Computed values

Within HSE06+D3(BJ), Pt2TiS2Se4 (P3m1) (at 2 GPa) is found to have a calculated energy band gap of 0.0 eV. Within r2SCAN+SOC, Pd5Mg (Cmmm) (+2.4% biaxial strain in the (001) plane, other dimensions held) is found to have a calculated energy band gap of 0.0 eV.